First-principles data

1. CaGaGe (P63/mmc): r2SCAN heat of formation -0.62 eV/atom
2. Al4As3Ga4N5 (P3m1): r2SCAN heat of formation -0.54 eV/atom